Computed values

AlGa2P3 [P3m1] was studied in MACE-MPA-0 (machine-learned potential), where its elastic stiffness c44 equals 36.86 GPa, its polycrystalline Poisson's ratio ν (Hill average) equals 0.289, its calculated Vickers hardness (empirical relation) equals 6.311 GPa, its longitudinal sound speed in the polycrystalline material equals 6.391 km/s, its S-wave velocity of the polycrystalline material equals 3.484 km/s and its Debye temperature ΘD from the average sound velocity equals 420.4 K.